Calculated properties

compound  space group  case  functional  remark  result
InGa2Al2P5  Imm2  -  PBEsol  -  static εr 12
Mg2TiRh4In  P4/mmm  -  PBEsol  -  computed VBM–CBM gap 0.0 eV
CdHgSeTe  Pm  +1.6% uniaxial strain along [001], other dimensions held  HSE06  -  computed VBM–CBM gap 0.4 eV
Ti2RuMoN2  Imm2  -  r²SCAN+D3(BJ)+SOC  -  computed VBM–CBM gap 0.0 eV
CdHg2Be2Te5  R3m  -  PET-OMAD-S (machine-learned potential)  -  V/N 29 A^3/atom
BaCaLi2P2  P-3m1  -  PET-OMAD-S (machine-learned potential)  -  compression modulus 46 GPa
Ba2SrMoO6  Fm-3m  -  PBEsol  -  min. optical phonon freq. at Γ (imag. as negative) -152.0 cm⁻¹; direction-averaged optical dielectric constant 4.788; directionally averaged long-wavelength refractive index 2.188; optical birefringence (extraordinary minus ordinary) 0.000
InAl5N4As2  R3  +2.4% biaxial strain in the (0001) plane, other dimensions held  evGW@r²SCAN  -  computed minimum direct energy gap 2.637 eV
TiSe  P63/mmc  -  HSE06  -  DOS near EF (about ±0.4 eV) 0.392 states/eV per atom
KAuS  Pnma  -  r²SCAN+SOC  -  E_f -0.9 eV per atom
NaCdSb  P63/mmc  -  HSE06  doubtful: two programs disagree under PBEsol  c-axis lattice parameter 8.632 angstrom
Nb4Li3  P6/mmm  -  AM05  doubtful: it includes the strain energy of another functional's geometry  E_f 0.5 eV per atom
Ba3Tl2O6  I4/mmm  -  LDA  doubtful: it includes the strain energy of another functional's geometry  E_f -2.1 eV per atom
CaIn2O4  P21/m  -  MACE-MPA-0 (machine-learned potential)  -  E_f -2.1 eV per atom
Nb4N3  R-3m  -  PET-MAD-S 1.6 (machine-learned potential)  -  V/N 12 A^3/atom
Ga4P3As  R-3m  -  HSE06  -  DOS near EF (about ±0.2 eV) 0.343 states/eV per atom
Ag6AsPS8  Pm  -2.4% uniaxial strain along [100]  HSE06  -  longest S bond length in the first coordination shell 2.598 angstrom; mean transverse normal strain 0.775 %
V6Mo  R-3  -  HSE06  -  computed VBM–CBM gap 0.0 eV
β-Co2As2O7  C2/m  at 5 GPa  HSE06  -  computed VBM–CBM gap 3.7 eV
Ni4SnSiO8  F-43m  at 4 GPa  rigid-ion Morse (force field)  -  V/N 10 A^3/atom
Li2AlInSe4  I-4  -  PET-OMAD-S (machine-learned potential)  -  compression modulus 35 GPa
Zn2Cd2Se2TeS  P1  -  PBEsol  -  V/N 26 A^3/atom
ZrSi2C3  Imm2  -  r²SCAN  -  average electron effective mass 0.34 m₀
PbMgSnS3  P3m1  -  HSE03  -  computed VBM–CBM gap 0.4 eV
ZnP2  P63/mmc  -  PBEsol  doubtful  DOS near EF (about ±0.2 eV) 0.338 states/eV per atom
Ti5Pd3  P4/mmm  -  vdW-DF2  -  V/N 17 A^3/atom
BaGe2  I41/amd  on the lattice of BaSi2  r²SCAN  doubtful  direction-averaged Drude plasma frequency 2.933 eV; ab-plane unscreened plasma frequency 3.187 eV; ħω_p,c 2.344 eV
Mg2Nb2Se7  C2/m  -  PBEsol  without LO-TO splitting  highest Γ-point phonon frequency 297 cm⁻¹
RbAgSi2  P4/mmm  -  AM05  -  average electron effective mass 0.55 m₀
BaCuInSn2  Imm2  -  PBEsol  -  compression modulus 54 GPa
MnGaSi  I4/mmm  +2% biaxial strain in the (001) plane  HSE06  -  computed VBM–CBM gap 0.0 eV
CdIn2SnO6  R3  -1.5% uniaxial strain along [1-100]  SevenNet-0 (machine-learned potential)  -  E_strain 1.360 meV/atom; σ (uniaxial, tension positive) -2.148 GPa